DFT results

| Formula | Symmetry | System | Theory | DOS within ~0.4 eV of E_F [states/eV per atom] |
|---|---|---|---|---|
| Al5BN3As3 | No. 156 | neutral boron on the aluminum site (BAl) (site 1 of 5), 48-atom cell | HSE12s | 0.098 |
| β-SnLi | - | - | optPBE-vdW | 0.276 |